Q: What does DFT (LDA) give for ordered W$_{0.5}$Mo$_{0.5}$Te$_2$ (C2/m) (remark: doubtful)?
A: The hole effective mass (harmonic mean over directions) is 1.362 m_0.

Q: What does DFT-PBE give for Zn$_2$BeCd$_2$Mg$_3$S$_8$ (Cmm2)?
A: The hole effective mass (harmonic mean over directions) is 0.596 m_0.

Q: What does DFT-PBE give for Li$_4$PCl (R-3m) (remark: doubtful)?
A: The hole effective mass (harmonic mean over directions) is 0.501 m_0.

Q: What does PBE+U give for CoZnCa$_2$Si$_4$O$_{12}$ (C2) (remark: doubtful)?
A: The hole effective mass (harmonic mean over directions) is 9.335 m_0.

Task: estimate the DFT-r2SCAN result for CdHgZn2S4 (P3m1).
Answer: hole effective mass (harmonic mean over directions) 0.438 m_0

Q: What does DFT-PBE give for NbSc$_2$LiO$_6$ (Pm) (remark: doubtful)?
A: The hole effective mass (harmonic mean over directions) is 2.261 m_0.

Task: estimate the PBE+U result for VInLi$_2$Na$_2$O$_6$ (Cm) (remark: doubtful).
Answer: hole effective mass (harmonic mean over directions) 8.359 m_0

Q: What does DFT-PBEsol give for AgCuCs$_6$O$_2$ (P-6m2) (remark: doubtful)?
A: The hole effective mass (harmonic mean over directions) is 1.491 m_0.